Simulation summary

| Formula | Symmetry | Functional | Static εr |
|---|---|---|---|
| BaMgAsH | P3m1 | r2SCAN | 14.2 |